Computed values

- Cd2MgS4Zn (P3m1, trigonal): Hartree-Fock calculated band gap 9.07 eV
- PdPt5Fe2 (I4/mmm): PBEsol (remark: not the ground state; without LO-TO splitting) top optical phonon 236 cm-1
- In3ScSe6 (R3m, rhombohedral): r²SCAN+D3(BJ) volume 25.2 Å³/atom
- AlCa2O6Ta (Fm-3m, cubic): mTASK mean electron mass 0.83 m_e
- BeCdSeTe3Zn2 (Pm, monoclinic): r2SCAN lattice constant a 7.377 Å, lattice constant b 4.220 Å, lattice constant c 7.396 Å, density 5.475 g/cm³, mean distance to the nearest neighbour 2.491 Å, β of the conventional cell 109.9 °
- GeH3Rb (R3m, rhombohedral): GW (G₀W₀@r²SCAN) calculated smallest direct gap 3.325 eV
- BeCd4S4Se (R3m, rhombohedral): r²SCAN0+SOC volume 23.6 Å³/atom
- NbS4Ti (P-1, triclinic): vdW-DF2 volume 21.4 Å³/atom